Simulation summary

According to transition-state theory on r2SCAN+rVV10, the reaction [C5H6O2]H* + RuCpEt(CO)2 → [C5H6O2]Ru(C5H5)(CO)2* + C2H6 (RuCpEt(CO)2 = dicarbonyl(cyclopentadienyl)(ethyl)ruthenium) at a full inhibitor layer of acetylacetone (enol) (bound by Hacac → C5H7O2* + ½ H2; 2.5 per nm²) on bare ruthenium(0001) (1.57 nm² cell, gas at 10 Pa) (remark: not checked against measurements; an upper limit; assumes that the by-product leaves freely; the final products' energy is unknown; with estimated vibrations) has a log10 of the net rate per site in s⁻¹ at 150 °C, ignoring competing reactions of -17.4, a log10 of the net rate per site in s⁻¹ at 250 °C, ignoring competing reactions of -14.6 and a log10 of the net rate per site in s⁻¹ at 350 °C, ignoring competing reactions of -12.7.

According to CCSD(T)//ωB97X-D3(BJ), the gas-phase dissociative ionization e⁻ + SnH2(OMe)2 → SnH2(OMe) + OCH3⁺ (rearranged) + 2 e⁻ (remark: not checked against measurements) has an Eth (thermochemical, 0 K) of 10.62 eV.

According to scalar-relativistic PBE0, the Zn + Ag system (two neutral atoms in free space) (lowest electronic state found, classical scattering by the repulsive part of the potential, by centre-of-mass energy) (remark: not checked against measurements) has a diffusion cross-section Q⁽¹⁾ at E = 100 eV of 4.37 Å², a diffusion cross-section Q⁽¹⁾ at E = 300 eV of 2.76 Å², a diffusion cross-section Q⁽¹⁾ at E = 1000 eV of 1.48 Å² and a diffusion cross-section Q⁽¹⁾ at E = 3000 eV of 0.800 Å².

According to r2SCAN+rVV10, perovskite CaTiO3 with 2 Y for Ti and 1 O vacancy in 8 formula units (lowest arrangement found, stress-free, space group P1) (remark: not checked against measurements) has an O weight at the valence band maximum (VBM) of 0.94, a Ti contribution to the conduction band minimum of 0.85 and an O contribution to the conduction band minimum of 0.10.